Computed values

r2SCAN predicts that the neutral Ru_Al defect in rhombohedral TiNb2Ru4Al (R-3m) (supercell of 32 atoms) has a density of states within about 0.4 eV of the Fermi energy of 0.426 states/eV per atom.
r2SCAN gives a neutral Cu-on-Al antisite in YCu3Al2 (P6/mmm) (36-atom cell) a density of states within about 0.4 eV of the Fermi energy of 0.434 states/eV per atom.
HSE06 gives triclinic Co7RhZn4B4 (P1) a density of states within about 0.4 eV of the Fermi energy of 0.345 states/eV per atom.
BEEF-vdW gives the neutral V_La defect in tetragonal MgLa2Ni4Ge3 (P-4m2) (supercell of 30 atoms) a density of states within about 0.4 eV of the Fermi energy of 0.711 states/eV per atom.
MS1 predicts that the Ge_Al defect (5-fold site) in orthorhombic La2Zn5Al3 (C222) (substitution level 1/9) has a density of states within about 0.4 eV of the Fermi energy of 0.392 states/eV per atom.
PBEsol predicts that the neutral Nb_i defect in tetragonal Nb5Ga2Sb (I4/mcm) (supercell of 32 atoms) has a density of states within about 0.4 eV of the Fermi energy of 0.497 states/eV per atom.
HISS predicts that Pt substituting for Ge in Hf3Ge2 (P4/mbm) (1 in 12) has a density of states within about 0.4 eV of the Fermi energy of 0.485 states/eV per atom.
LDA gives the neutral Pd_i defect in trigonal PdNiCuIn2 (P3m1) (supercell of 30 atoms) a density of states within about 0.4 eV of the Fermi energy of 0.438 states/eV per atom.
PBEsol predicts that tetragonal Co2LiGe (P4/mmm) has a density of states within about 0.4 eV of the Fermi energy of 0.868 states/eV per atom.
LDA gives the Au_Pd defect in monoclinic PtPdNi3 (C2/m) (substitution level 1/6) a density of states within about 0.4 eV of the Fermi energy of 1.561 states/eV per atom, a spin polarization near the Fermi level of -51.94 %, a net magnetic moment of the simulation cell (spin only) of 15.32 Bohr magnetons and a largest on-site spin moment of 0.746 Bohr magnetons.
HSE06+D3(BJ) predicts that the Se_S defect (site 3 of 4) in monoclinic HfZr2TaS8 (C2/m) (substitution level 1/16) has a density of states within about 0.4 eV of the Fermi energy of 0.214 states/eV per atom.
HSE06 predicts that a neutral Sr vacancy (site 3 of 3) in Sr3CaFe4O12 (Amm2) (40-atom cell) has a density of states within about 0.4 eV of the Fermi energy of 0.100 states/eV per atom, a spin polarization near the Fermi level of 53.71 % and a largest on-site spin moment of 3.487 Bohr magnetons.
r2SCAN predicts that orthorhombic Nb4SiC2 (Cmcm) has a density of states within about 0.4 eV of the Fermi energy of 0.388 states/eV per atom.
PBEsol gives monoclinic In2Pd4SnSbBi2 (Cm) a density of states within about 0.4 eV of the Fermi energy of 0.390 states/eV per atom, a G_VRH of 26.12 GPa, a Young's modulus (Voigt–Reuss–Hill average) of 71.64 GPa, a maximum zone-centre phonon frequency ω_max of the modelled cell of 190.0 cm-1, an enthalpy of mixing ΔH_mix from the C2/m end members InPd2SnBi and InPd2SbBi of 0.100 meV atom⁻¹ and a polycrystalline Poisson's ratio ν (Hill average) of 0.371.
HSEsol gives the Sr_V defect in cubic VPd3 (Pm-3m) (substitution level 1/8) a density of states within about 0.4 eV of the Fermi energy of 0.594 states/eV per atom, a spin polarization near the Fermi level of 45.32 %, a net magnetic moment of the simulation cell (spin only) of 11.53 Bohr magnetons and a largest on-site spin moment of 2.103 Bohr magnetons.
PBEsol predicts that orthorhombic MgIrZn2 (Fmmm) has a density of states within about 0.4 eV of the Fermi energy of 0.352 states/eV per atom.
TASK predicts that the Tl_In defect in tetragonal Ti5In2Bi (I4/mmm) (substitution level 1/8) has a density of states within about 0.4 eV of the Fermi energy of 0.746 states/eV per atom.
HSE06 gives the W_Nb defect in tetragonal Nb4O5 (P4_2/nmc) (substitution level 1/16) a density of states within about 0.4 eV of the Fermi energy of 0.149 states/eV per atom.
r2SCAN gives trigonal Mg3Y3IrCuZn (P3) a density of states within about 0.4 eV of the Fermi energy of 0.747 states/eV per atom.
MGGAC predicts that tetragonal NbSiSe (P4/nmm) has a density of states within about 0.4 eV of the Fermi energy of 0.359 states/eV per atom.
v2-sregTM gives the As_Bi defect in hexagonal Ti4C3Bi (P6_3/mmc) (As doping level: 25%) a density of states within about 0.4 eV of the Fermi energy of 0.449 states/eV per atom.
r2SCAN+SOC predicts that orthorhombic CaMg4Rh (Pmma) has a density of states within about 0.4 eV of the Fermi energy of 0.506 states/eV per atom.
r2SCAN predicts that the Al_Sn defect (site 1 of 3) in monoclinic Bi2Sn3As6 (Cm) (substitution level 1/9) has a density of states within about 0.4 eV of the Fermi energy of 0.248 states/eV per atom.
HISS gives a neutral Ba vacancy in BaPt2CuGa4 (R-3m) (32-atom cell) a density of states within about 0.4 eV of the Fermi energy of 0.291 states/eV per atom.
BLYP gives the Al_Sc defect in rhombohedral ScBiRu2O6 (R3) (substitution level 1/4) (remark: doubtful: the average over energy may be far from the value at the Fermi level itself, and can even change the other way) a density of states within about 0.4 eV of the Fermi energy of 0.651 states/eV per atom.
PBEsol predicts that the Ga_Si defect (5-fold site) in tetragonal Sr2Pd4ZnSi3 (P-4m2) (Ga doping level: 6.67%) has a density of states within about 0.4 eV of the Fermi energy of 0.506 states/eV per atom.
HISS predicts that FeCo3 (Pm-3m) has a density of states within about 0.4 eV of the Fermi energy of 0.406 states/eV per atom, a spin polarization near the Fermi level of -51.98 % and a largest on-site spin moment of 3.595 Bohr magnetons.
AM05 gives hexagonal ScAuSn (P-62m) a density of states within about 0.4 eV of the Fermi energy of 0.607 states/eV per atom.
PBEsol gives the Zn_Al defect (site 2 of 2) in monoclinic Hf4Nb2Al3C3 (C2/c) (substitution level 1/6) a density of states within about 0.4 eV of the Fermi energy of 0.373 states/eV per atom.
r2SCAN predicts that the neutral Ga_As defect in orthorhombic Ba2GaAsP (Pmmn) (supercell of 30 atoms) has a density of states within about 0.4 eV of the Fermi energy of 0.311 states/eV per atom.
mBEEF predicts that the neutral V_Al defect (next to 2 Al and 10 Pt) in monoclinic Pt11Al5 (P2/m) (supercell of 32 atoms) has a density of states within about 0.4 eV of the Fermi energy of 0.439 states/eV per atom.
r2SCAN gives rhombohedral Ge6SiC (R3m) a density of states within about 0.4 eV of the Fermi energy of 0.072 states/eV per atom.